Q: What does r2SCAN with HSE06 band edges give for Tb on Cu's site in Cu3VSe4 in P-43m (in the growth that favours it most)?
A: The midgap formation energy is 2.58 eV.